First-principles data

We ran r2SCAN+rVV10//rev-vdW-DF2 on the reaction Al(acac)(CH3)2* → Al(CH3)2* + acac* on Ru(10-15) (acac: acetylacetonate) (remark: the same calculation in rev-vdW-DF2 missed its lab check; only an estimate, as no saddle converged; further bonds break past the saddle) and found that its activation energy from the adsorbed reactant is 0.32 eV and its transition-state energy referenced to the vapour-phase reactant is -3.18 eV.